First-principles data

[r2SCAN+rVV10] single In atom adsorbed at the B step edge (triangular microfacet) of Au(111): closest Au contact distance at the base of the step = 2.81 angstrom, Bader partial charge at the base of the step = 0.66 e, absolute value of the Hirshfeld magnetic moment at the step's foot = 0.00 Bohr magnetons